First-principles data

[r²SCAN with spin–orbit coupling] orthorhombic InLaNa₂F₈ [#47]: valence spin splitting = 0.00 meV, valence spin splitting coefficient α = 0.00 eV Å, conduction spin splitting = 0.00 meV, conduction spin splitting coefficient α = 0.00 eV Å
[r²SCAN with spin–orbit coupling] tetragonal Cu₂Sr₅O₈ [#139]: valence spin splitting = 0.00 meV, valence spin splitting coefficient α = 0.00 eV Å, conduction spin splitting = 0.00 meV, conduction spin splitting coefficient α = 0.00 eV Å
[r²SCAN with spin–orbit coupling] monoclinic PoBr [#12]: valence spin splitting = 0.00 meV, valence spin splitting coefficient α = 0.00 eV Å, conduction spin splitting = 0.00 meV, conduction spin splitting coefficient α = 0.00 eV Å
[r²SCAN with spin–orbit coupling] monoclinic NaTiO₅As [#14]: valence spin splitting = 0.00 meV, valence spin splitting coefficient α = 0.00 eV Å, conduction spin splitting = 0.00 meV, conduction spin splitting coefficient α = 0.00 eV Å
[r²SCAN with spin–orbit coupling] rhombohedral CsCuB₂F₈ [#148]: valence spin splitting = 0.00 meV, valence spin splitting coefficient α = 0.00 eV Å, conduction spin splitting = 0.00 meV, conduction spin splitting coefficient α = 0.00 eV Å
[r²SCAN with spin–orbit coupling] triclinic C₂₁H₁₅N₃O [#2]: valence spin splitting = 0.00 meV, valence spin splitting coefficient α = 0.00 eV Å, conduction spin splitting = 0.00 meV, conduction spin splitting coefficient α = 0.00 eV Å
[r²SCAN with spin–orbit coupling] monoclinic SnCe₂Cs₂S₆ [#12]: valence spin splitting = 0.00 meV, valence spin splitting coefficient α = 0.00 eV Å, conduction spin splitting = 0.00 meV, conduction spin splitting coefficient α = 0.00 eV Å
[r²SCAN with spin–orbit coupling] hexagonal NbCs₃F₈ [#186]: valence spin splitting = 0.00 meV, conduction spin splitting = 0.00 meV
[r²SCAN with spin–orbit coupling] cubic GaTl₅F₈ [#216]: valence spin splitting = 12 meV, conduction spin splitting = 7 meV, conduction spin splitting coefficient α = 0.18 eV Å
[r²SCAN with spin–orbit coupling] tetragonal Ti₅CaBa₄O₁₅ [#123]: valence spin splitting = 0.00 meV, valence spin splitting coefficient α = 0.00 eV Å, conduction spin splitting = 0.00 meV, conduction spin splitting coefficient α = 0.00 eV Å
[r²SCAN with spin–orbit coupling] monoclinic C₈H₂₀AuClN₄O₂ [#15]: valence spin splitting = 0.00 meV, valence spin splitting coefficient α = 0.00 eV Å, conduction spin splitting = 0.00 meV, conduction spin splitting coefficient α = 0.00 eV Å
[r²SCAN with spin–orbit coupling] orthorhombic IrCuSiS₄ [#74]: valence spin splitting = 0.00 meV, valence spin splitting coefficient α = 0.00 eV Å, conduction spin splitting = 0.00 meV, conduction spin splitting coefficient α = 0.00 eV Å
[r²SCAN with spin–orbit coupling] tetragonal PbRbCsBr₄ [#107]: valence spin splitting = 5 meV, valence spin splitting coefficient α = 0.30 eV Å, conduction spin splitting = 9 meV, conduction spin splitting coefficient α = 0.59 eV Å
[r²SCAN with spin–orbit coupling] SrLa4Si3O13 [P63]: valence spin splitting = 0.00 meV, conduction spin splitting = 0.00 meV
[r²SCAN with spin–orbit coupling] monoclinic InSeCl (indium selenide chloride) [#14]: valence spin splitting = 0.00 meV, valence spin splitting coefficient α = 0.00 eV Å, conduction spin splitting = 0.00 meV, conduction spin splitting coefficient α = 0.00 eV Å
[r²SCAN with spin–orbit coupling] orthorhombic Al₅Sb₃Te₃ [#25]: valence spin splitting = 3 meV, valence spin splitting coefficient α = 0.11 eV Å, conduction spin splitting = 5 meV, conduction spin splitting coefficient α = 0.37 eV Å
[r²SCAN with spin–orbit coupling] monoclinic InBi₂YO₆ [#14]: valence spin splitting = 0.00 meV, valence spin splitting coefficient α = 0.00 eV Å, conduction spin splitting = 0.00 meV, conduction spin splitting coefficient α = 0.00 eV Å
[r²SCAN with spin–orbit coupling] CdCl2-type nickel dioxide: valence spin splitting = 0.00 meV, valence spin splitting coefficient α = 0.00 eV Å, conduction spin splitting = 0.00 meV, conduction spin splitting coefficient α = 0.00 eV Å
[r²SCAN with spin–orbit coupling] Au2O(TeO3)2 [Pba2]: valence spin splitting = 11 meV, valence spin splitting coefficient α = 0.11 eV Å, conduction spin splitting = 7 meV, conduction spin splitting coefficient α = 0.18 eV Å
[r²SCAN with spin–orbit coupling] Ag2TeBr6 [R-3]: valence spin splitting = 0.00 meV, valence spin splitting coefficient α = 0.00 eV Å, conduction spin splitting = 0.00 meV, conduction spin splitting coefficient α = 0.00 eV Å
[r²SCAN with spin–orbit coupling] C7H12N6 [P-1]: valence spin splitting = 0.00 meV, valence spin splitting coefficient α = 0.00 eV Å, conduction spin splitting = 0.00 meV, conduction spin splitting coefficient α = 0.00 eV Å
[r²SCAN with spin–orbit coupling] monoclinic Re₃Na₂S₆ [#15]: valence spin splitting = 0.00 meV, valence spin splitting coefficient α = 0.00 eV Å, conduction spin splitting = 0.00 meV, conduction spin splitting coefficient α = 0.00 eV Å
[r²SCAN with spin–orbit coupling] orthorhombic C₃H₃AgN₂ [#61]: valence spin splitting = 0.00 meV, valence spin splitting coefficient α = 0.00 eV Å, conduction spin splitting = 0.00 meV, conduction spin splitting coefficient α = 0.00 eV Å
[r²SCAN with spin–orbit coupling] hexagonal HgS (mercuric sulfide) [#176]: valence spin splitting = 0.00 meV, valence spin splitting coefficient α = 0.00 eV Å, conduction spin splitting = 0.00 meV, conduction spin splitting coefficient α = 0.00 eV Å